DFT results

When Sc4Mg4O3 (space group F-43m) is calculated with r²SCAN+rVV10, the highest ⁴⁵Sc NQR frequency is 12.46 MHz. When Sc2Zr2O (space group Fd-3m) is calculated with r²SCAN+rVV10, the highest ⁴⁵Sc NQR frequency is 14.10 MHz.